Simulation summary

compound; space group; functional; result
ZnNiMnO4; P4122; r²SCAN+U; bulk modulus B0 190 GPa
TlPbSnBr6; P-31c; r²SCAN+rVV10; "Vzz(Tl) 1.49 ×10²¹ V/m²; ηQ(Tl) 0.34; Vzz(Pb) 3.77 ×10²¹ V/m²; ηQ(Pb) 0.01; Vzz(Sn) -0.184 ×10²¹ V/m²; ηQ(Sn) 0.06"
In2AlF9; P321; DFT-r2SCAN; "Vzz(In) -1.45 ×10²¹ V/m²; ηQ(In) 0.00; size of the In NMR quadrupolar coupling CQ 27.1 MHz; highest-frequency In NQR line 4.52 MHz; Vzz(Al) 0.13 ×10²¹ V/m²; ηQ(Al) 0.00"
MnSbS2; #166; DFT-r2SCAN; "absorption cross section per unit volume of a small sphere in water from 400 to 700 nm 24 μm²/μm³; absorption cross section per unit volume of a small sphere in water from 700 to 1350 nm 7.9 μm²/μm³"